Computed values

Within PBEsol on HSE06 geometries, Rh_i in 4H-carborundum (4H polytype, charge +2, spin 1/2, about Cs symmetry, nucleus: Si with 4 C at 1.86 to 1.88 Å, 4.05 Å from the atom with the most spin) (remark: the isotropic part lacks core polarization) is found to have a Fermi-contact hyperfine coupling a for silicon-29 of -51.2 MHz and an anisotropic ²⁹Si hyperfine constant b (A∥ = a + 2b) of -7.65 MHz.

Within rev-vdW-DF2, N2 on NH-precovered Ru(10-15) (8.9 NH/nm²) (1.35 nm² cell) is found to have a Bader charge on the adsorbate (net) of -0.35 e, an adsorption-induced work function change of 0.15 eV and a highest harmonic vibrational frequency of the adsorbate of 2045 cm^-1.

Within binary-encounter-Bethe (BEB) theory on G0W0 levels//ωB97X-D3(BJ), gaseous As(NMe2)3 (name: tris(dimethylamino)arsine) (remark: not checked against measurements) is found to have an electron collisional ionisation rate coefficient in a Maxwellian plasma with kT_e = 2 eV of 1.2e-15 m³/s, an electron collisional ionisation rate coefficient in a Maxwellian plasma with kT_e = 3 eV of 8e-15 m³/s, an electron collisional ionisation rate coefficient in a Maxwellian plasma with kT_e = 5 eV of 4.5e-14 m³/s and an electron collisional ionisation rate coefficient in a Maxwellian plasma with kT_e = 10 eV of 2.2e-13 m³/s.

In on Ga's site next to a vacancy of O in β-Ga2O3 (C2/m) (charge +1, spin 1/2, on the Ga site with 4 O at a mean 1.84 Å and the O site with 3 Ga at a mean 1.91 Å, about Cs symmetry, nucleus: Ga with 5 O at 1.90 to 2.03 Å, 3.31 Å from the atom with the most spin, mean of 2 alike) was studied in DD-PBE0 on HSE06 geometries (remark: this charge is never the stable one; the isotropic part lacks core polarization), where its gallium-69 contact hyperfine constant equals 45.9 MHz and its ⁶⁹Ga anisotropic hyperfine parameter b (A∥ = a + 2b) equals 7.96 MHz.

Within HSE06 ΔSCF on r²SCAN+rVV10 geometries, a surface Ti atom (bonded to 5 O, and to N of the adsorbate; 1.4 Å below the adsorbate-free surface's top heavy atom) beside intact adsorbed HfCp(NMe2)3 on hydroxylated anatase TiO2(001) surface (4.7 terminal OH/nm²) (coverage 0.78 per nm²) (remark: its lab check passed, but had no case like this; the real surface's full reconstruction is left out; at best metastable, as a reacted form is lower; less sure, as electrons probably drifted into a level that the hole pulls down; less sure for a transition metal in a compound) is found to have a Ti 2p3/2 relative binding energy (substrate line set to zero) of -0.29 eV.

The band of the antisymmetric Si-C stretch of CH3 bonded to Si and W (one mode per cell) at the reacting site after the step SiMe3(NMe2) → SiMe3* + NMe2* on W(110) (clean) (1.1 nm² cell) was studied in GGA-PBEsol (remark: not checked against measurements; the product may have lower forms), where its per-cell infrared absorption intensity for light polarized normal to the surface equals 0.1 km/mol.

the Si-O bond-breaking step in wet etching of low-k OSG (modeled by the Si(CH3)(OH)2-OSi(OH)3 cluster) by H3PO4 plus H3O⁺ in water (3 further explicit waters, etchant at 1 mol/L, its parts already together, associative path) was studied in r²SCAN-D4/SMD//B3LYP-D4 (remark: this method missed its lab check; the change with temperature is unreliable), where its log₁₀(k_TST/s⁻¹) per bond (80 °C, [preassociated etchant] = 1 M) equals -0.8 and its log₁₀(k_TST/s⁻¹) per bond (160 °C, [preassociated etchant] = 1 M) equals -0.3.

Within r²SCAN, a nearest-neighbor C_O–Y_Hf pair in hafnium dioxide (Pca2_1, orthorhombic) (in its lowest form at each charge) (remark: not checked against measurements) is found to have a lowest principal elastic dipole moment at charge -1 and E_F = E_v (positive sign: defect expands the lattice) of 7.2 eV, a middle of the three eigenvalues of the elastic dipole P, charge state q = -1, Fermi level pinned at the VBM, P > 0 for expansion of 12.5 eV and a highest principal component of the elastic dipole tensor, P_max (charge state -1, Fermi level at the valence band maximum, positive for expansion of the host) of 24.7 eV.

Cu migration by the vacancy mechanism in Mo3Al (Pm-3n) (on Mo's site, paired with a vacancy of Mo) was studied in r²SCAN (remark: not checked against measurements), where its vacancy–solute binding energy, positive for attraction equals 0.73 eV.

a shorted capacitor of polar (Pca21) HfO2 (001) between Ni-ended NiSi2(001) electrodes (8 cation planes thick, fluorite-type NiSi2 strained to fit the film, abrupt single-domain model, polarization counted from cubic fluorite) was studied in r²SCAN+rVV10 (remark: this method missed its lab check; the electrode is strained by up to 6.7%; includes any change in the interface's bonding), where its change in the interfacial barrier E_C − E_F on ferroelectric switching (P away from minus toward the electrode) equals -0.49 eV and its screening length λ_eff equals -0.036 Å.

Within HSE, N-vacancy defect near the interface between Si3N4 and Si(111) (1.2 Å into the amorphous Si3N4 from interface 1, at a site bonded to 3 Si) (remark: one site in one model; a metastable level; this method missed its lab check; includes rebonding) is found to have a ΔQ (0/-1) of 13.8 amu^½ Å.

Within PBEsol on HSE06 geometries, P on In's site next to P on In's site in zinc-blende InP (F-43m) (charge +1, spin 1/2, about C1 symmetry, nucleus: In with 4 P at 2.54 to 2.61 Å, 6.35 Å from the atom with the most spin) (remark: this charge is never the stable one; the isotropic part lacks core polarization) is found to have an isotropic part of the ¹¹⁵In hyperfine interaction of 109 MHz and a b(¹¹⁵In) (A∥ = a + 2b) of 5.05 MHz.

Within PBEsol on r²SCAN geometries, Ga in solid solution in trinickel silicide (Pm-3m, cubic) (rich limits set by the pure elements or spontaneous vacancies, ignoring other compounds) (remark: not checked against measurements) is found to have an activation energy for interstitial diffusion at equilibrium under Ni-rich conditions, referenced to the most stable site of 5.74 eV and an activation energy for interstitial diffusion at equilibrium under Si-rich conditions, referenced to the most stable site of 4.94 eV.

Within r²SCAN molecular dynamics, the recoil ejection of O from the surface of clean α-Al2O3(0001) surface (kick 50° from the outward normal at a random open azimuth to the O atom, which has 3 O-Al bonds to the surface and lies 0.14 Å below the highest atom, 1.37 nm² cell at 0 K) (remark: not checked against measurements) is found to have an estimated residual outward kinetic energy of O after escape, for a recoil energy of 15.08 eV of 1.40 eV, an estimated residual outward kinetic energy of O after escape, for a recoil energy of 16.24 eV of 2.72 eV and an estimated residual outward kinetic energy of O after escape, for a recoil energy of 20.96 eV of 5.83 eV.

Within PBE0-D3(BJ)//ωB97X-D3(BJ), the gas-phase dissociative electron attachment e⁻ + Co(CO)2(NO)(py) → Co(CO)2(py) + NO⁻ (py: pyridine) (remark: not checked against measurements) is found to have an E_th (thermochemical, 0 K) of 1.75 eV.

the oxidative addition (OA) saddle point of the gas-phase reaction RhCl3 + H2S → RhH(SH)Cl3 (triplet path) was studied in ωB97X-D3(BJ), where its magnitude of the imaginary vibrational frequency equals 768 cm^-1, its Cl–S distance for the extra bond between the two reactants equals 4.42 Å, its Cl–S Mayer BO (additional inter-reactant bond) equals 0.15, its Σq_Hirshfeld (atoms of reactant 1) equals -0.19 e and its summed atomic spin populations Σρ_spin of the reactant 1 fragment equals 1.52.

Within rev-vdW-DF2, a cluster of 3 Sb atoms on a single layer of 1T-PtSe2 (unreacted with the surface) (remark: the same calculation in r2SCAN+rVV10 missed its lab check) is found to have a heaped or upright minus flat-lying energy difference of 0.79 eV.

the gas-phase protolysis HfFI3 + HF → HfF2I2 + HI was studied in transition-state theory with Eckart tunneling on r²SCAN-D4//ωB97X-D3(BJ) (remark: the same calculation in ωB97M-V missed its lab check on rates), where its log10 of the bimolecular rate constant in cm³/(molecule·s) at 100 °C (high-pressure limit) equals -10.9, its log10 of the bimolecular rate constant in cm³/(molecule·s) at 200 °C (high-pressure limit) equals -11.3, its log10 of the bimolecular rate constant in cm³/(molecule·s) at 300 °C (high-pressure limit) equals -11.4 and its log10 of the bimolecular rate constant in cm³/(molecule·s) at 400 °C (high-pressure limit) equals -11.5.

Within a mean-field microkinetic model on optB88-vdW//rev-vdW-DF2 (worse than guessing on published processes), thermal atomic layer deposition of Pt on Pt(111) using Pt(CH2CHCH2)2 and 1,3-cyclohexadiene (doses: 10 Pa for 2 s then 100 Pa for 10 s, with 5 s purges, chd: 1,3-cyclohexadiene) (remark: this model missed its lab check; the precursor already loosens a ligand as it lands; the model has no sink for the precursor's carbon, so any that stays limits growth; no growth of Pt, with solid C favoured; that may be false, as this functional puts deposition too far uphill) is found to have a net Pt growth per cycle at 200 °C of 0.00 atoms/nm², a net Pt growth per cycle at 300 °C of 0.00 atoms/nm² and a net Pt growth per cycle at 400 °C of 0.00 atoms/nm².

Within harmonic transition-state theory on optB88-vdW//rev-vdW-DF2, the reaction Mo(CH2CHCH2)Cp(CO)* → Mo(CH2CHCH2)(CO)* + (Cp)* on Mo(321) (remark: the same calculation in rev-vdW-DF2 missed its lab check on barriers; an adsorbate's ring lies on the surface, and has nearly left its metal; the saddle is mainly another motion than the bond's breaking) is found to have a log10 of the forward rate constant in s⁻¹ at 200 °C of 10.9, a log10 of the forward rate constant in s⁻¹ at 300 °C of 11.2 and a log10 of the forward rate constant in s⁻¹ at 400 °C of 11.5.

W_Zn with added H near the a-Al2O3/a-InGaZn4O7 interface (6.9 Å into the amorphous InGaZn4O7 from interface 1) was studied in r²SCAN (remark: one site in one model; this method missed its lab check), where its r(O-H) at charge +5 equals 0.976 Å, its harmonic wavenumber of the O-H stretching vibration for charge state +5 equals 3524 cm^-1, its O-H stretching-mode wavenumber including anharmonicity, charge state +5 equals 3293 cm^-1, its harmonic ν(O-D) at q = +5 equals 2565 cm^-1 and its ν_anh(O-D), charge +5 equals 2443 cm^-1.

Zn on Zr's site in monoclinic ZrO2 (P21/c) (charge -1, spin 1/2, about C1 symmetry, nucleus: O with 2 Zr at 2.08 to 2.13 Å and 1 O at 2.39 Å, with the most spin) was studied in HSE (remark: this charge is never the stable one), where its p-orbital spin population in the atom's PAW sphere equals 0.628 electrons.

Within PBEsol ΔSCF on r²SCAN+rVV10 geometries, a C atom (in C5H5O3Ru; bonded to H, 2 C and Ru; one of 3 alike) of the adsorbed product of the step O-Ru(C5H5)* + O3 → O-Ru(C5H5O3)* (earlier: RuCp2 binds at O-H and loses Cp as CpH) on SiO2(101) (α-cristobalite, single SiOH: 4.9 nm⁻²) (coverage 0.61 per nm²) (remark: its lab check passed, but had no case like this; the product may have lower forms) is found to have a C 1s core ionization energy (relative to the vacuum level of the surface with no adsorbate, calibrated using one experimental peak) of 290.31 eV.

an As dangling bond (backed by three Ga) with added H near the interface of HfO2 on GaAs(110) (1.1 Å into the GaAs from interface 2, the lower (110) face of GaAs against HfO2) was studied in TASK (remark: one site in one model; shallow levels aren't counted; a lower structure may be missing; a nearby site is lower; a lower state of another sort isn't counted; includes a wider rearrangement of the stack; its depth differs with its charge), where its equilibrium charge state with E_F = E_VBM of GaAs equals 0.00 e and its q (E_F at GaAs CBM) equals -2 e.